Calculations on LiNaKSb (R3m, rhombohedral) with PET-OMat-S (machine-learned potential) yield a lowest optical phonon at the zone centre (negative if imaginary) of 76.30 cm⁻¹, a mean lattice thermal conductivity at 300 K of 1.533 W/(m K), a lattice thermal conductivity across the c axis at 300 K of 1.926 W/(m K), a lattice thermal conductivity along the c axis at 300 K of 0.747 W/(m K) and a mean lattice thermal conductivity at 300 K with a single isotope of each element of 1.539 W/(m K). Calculations on BiPb₂Sr (P4/mmm, tetragonal) (+1.6% biaxial strain parallel to (110)) with vdW-DF-C09 (remark: doubtful: the differences between the cells may be largely numerical noise or rounding) yield a lowest optical phonon at the zone centre (negative if imaginary) of 41.38 cm⁻¹. With r2SCAN meta-GGA, we obtain for AlNiRuNb (I4̄m2, tetragonal) (pressure: 2 GPa) a lowest optical phonon at the zone centre (negative if imaginary) of 151.5 cm⁻¹. Calculations on Ga₃In₂BAs₆ (Pmm2, orthorhombic) with PET-MAD-S 1.6 (machine-learned potential) yield a lowest optical phonon at the zone centre (negative if imaginary) of 41.69 cm⁻¹. Calculations on NiFe₂W (P4/mmm, tetragonal) with DFT (PBEsol) yield a lowest optical phonon at the zone centre (negative if imaginary) of 155.1 cm⁻¹. Calculations on W2Si3C5 (P3m1) with MACE-MPA-0 (machine-learned potential) yield a lowest optical phonon at the zone centre (negative if imaginary) of 59.40 cm⁻¹. Calculations on Sc₆O (P3̄1m, trigonal) (-3% strain applied along the [0001] axis) with SevenNet-l3i5 (machine-learned potential) yield a lowest optical phonon at the zone centre (negative if imaginary) of 134.3 cm⁻¹. Calculations on YLu₅O₉ (P3m1, trigonal) with PET-OMAD-S+D3(BJ) (machine-learned potential) (remark: doubtful: it relaxed to a cell whose proportions differ from the given one's by over 8%) yield a lowest optical phonon at the zone centre (negative if imaginary) of 67.85 cm⁻¹. With DFT (PBEsol), we obtain for HgAsAlSeTe₃ (P1, triclinic) a lowest optical phonon at the zone centre (negative if imaginary) of 37.82 cm⁻¹. With r2SCAN+D4, we obtain for Ba₂Cs₂AsSb (P4mm, tetragonal) (pressure: 0.5 GPa) a lowest optical phonon at the zone centre (negative if imaginary) of 23.47 cm⁻¹, a mean electronic relative permittivity of 5.997 and a long-wavelength refractive index (mean over directions) of 2.449. With PET-OMat-S (machine-learned potential), we obtain for hcp cobalt (P6₃/mmc, hexagonal) ([11̄00]–[0001] shear strain: +1.5%) a lowest optical phonon at the zone centre (negative if imaginary) of 152.8 cm⁻¹. With r2SCAN meta-GGA, we obtain for ordered In₀.₅Ga₀.₅S (Pmn2₁, orthorhombic) (-2.4% strain applied along the [010] axis) a lowest optical phonon at the zone centre (negative if imaginary) of 49.33 cm⁻¹, a mean lattice thermal conductivity at 300 K of 6.875 W/(m K) and a mean lattice thermal conductivity at 300 K with a single isotope of each element of 6.916 W/(m K). Calculations on ordered Ta₀.₅Nb₀.₅Al₃ (P4/mmm, tetragonal) with HSE06 hybrid DFT yield a lowest optical phonon at the zone centre (negative if imaginary) of -199.8 cm⁻¹. With B3LYP, we obtain for stannite-type InMn₂CuSe₄ a lowest optical phonon at the zone centre (negative if imaginary) of 63.93 cm⁻¹. With DFT (PBEsol), we obtain for B₄PAsSb₂ (Pmm2, orthorhombic) a lowest optical phonon at the zone centre (negative if imaginary) of 108.3 cm⁻¹, a mean lattice thermal conductivity at 300 K of 147.4 W/(m K) and a mean lattice thermal conductivity at 300 K with a single isotope of each element of 180.1 W/(m K). Calculations on AcNaSbH (P6̄m2, hexagonal) (+2% strain applied along the [0001] axis) with SevenNet-l3i5+D3(BJ) (machine-learned potential) yield a lowest optical phonon at the zone centre (negative if imaginary) of 24.32 cm⁻¹. Calculations on zirconium triselenide (P2₁/m, monoclinic) (+1.5% biaxial strain parallel to (001)) with GFN1-xTB (tight binding) yield a lowest optical phonon at the zone centre (negative if imaginary) of 50.67 cm⁻¹. Calculations on MoTiGe (P4/nmm, tetragonal) with PET-OMAD-S (machine-learned potential) yield a lowest optical phonon at the zone centre (negative if imaginary) of 94.01 cm⁻¹. Calculations on GaNi₂Co (P4/mmm, tetragonal) (-3% strain applied along the [001] axis) with DFT (PBEsol) yield a lowest optical phonon at the zone centre (negative if imaginary) of 174.5 cm⁻¹. With r2SCAN+D3(BJ), we obtain for ScZn₂LiO₄ (I4̄2m, tetragonal) a lowest optical phonon at the zone centre (negative if imaginary) of 152.1 cm⁻¹, a mean electronic relative permittivity of 3.674, a long-wavelength refractive index (mean over directions) of 1.917 and a birefringence (extraordinary less ordinary index) of 0.031. With HSE06 hybrid DFT, we obtain for Sn₂Zr₄CN (P3̄m1, trigonal) a lowest optical phonon at the zone centre (negative if imaginary) of 67.12 cm⁻¹. Calculations on BaRhAu2 (R-3m) with MACE-MPA-0 (machine-learned potential) yield a lowest optical phonon at the zone centre (negative if imaginary) of 50.17 cm⁻¹. With rVV10, we obtain for sulfur trioxide (P2₁/c, monoclinic) ([001]–[010] shear strain: +4.5%) a lowest optical phonon at the zone centre (negative if imaginary) of 44.97 cm⁻¹. Calculations on KSnFI2 (P21/m) (-1.5% biaxial strain in the (001) plane) with SevenNet-l3i5+D3(BJ) (machine-learned potential) (remark: doubtful: it relaxed to a cell whose proportions differ from the given one's by over 8%) yield a lowest optical phonon at the zone centre (negative if imaginary) of 27.84 cm⁻¹. With r2SCAN meta-GGA, we obtain for Al4SbAsBi2 (I-4) (on the lattice of Ga4SbAsBi2) a lowest optical phonon at the zone centre (negative if imaginary) of 57.32 cm⁻¹. Calculations on ReNb₂ZrS₈ (P3m1, trigonal) with r2SCAN+D3(BJ) (remark: doubtful) yield a lowest optical phonon at the zone centre (negative if imaginary) of 16.82 cm⁻¹. With PET-OMAD-S (machine-learned potential), we obtain for GaAl₄As₃Bi₂ (R3m, rhombohedral) a lowest optical phonon at the zone centre (negative if imaginary) of 27.17 cm⁻¹, a mean lattice thermal conductivity at 300 K of 7.342 W/(m K), a lattice thermal conductivity across the c axis at 300 K of 9.166 W/(m K), a lattice thermal conductivity along the c axis at 300 K of 3.694 W/(m K) and a mean lattice thermal conductivity at 300 K with a single isotope of each element of 7.347 W/(m K). With DFT (PBEsol), we obtain for stannite-type CdCu₂GeTe₄ (in the Cu₂ZnGeTe₄ lattice) a lowest optical phonon at the zone centre (negative if imaginary) of 33.98 cm⁻¹. Calculations on MgHg₃S₂Se₂ (Cmm2, orthorhombic) with r2SCAN meta-GGA yield a lowest optical phonon at the zone centre (negative if imaginary) of 12.89 cm⁻¹. With PET-OMAD-S (machine-learned potential), we obtain for ordered Sn₀.₅Ge₀.₂₅Si₀.₂₅ (P3m1, trigonal) a lowest optical phonon at the zone centre (negative if imaginary) of 32.93 cm⁻¹. With PET-OMat-S (machine-learned potential), we obtain for Sn₂BaTe₃ (P3̄m1, trigonal) a lowest optical phonon at the zone centre (negative if imaginary) of 21.22 cm⁻¹. Calculations on PtRh₂Hf (P4/mmm, tetragonal) with r2SCAN meta-GGA yield a lowest optical phonon at the zone centre (negative if imaginary) of 120.5 cm⁻¹.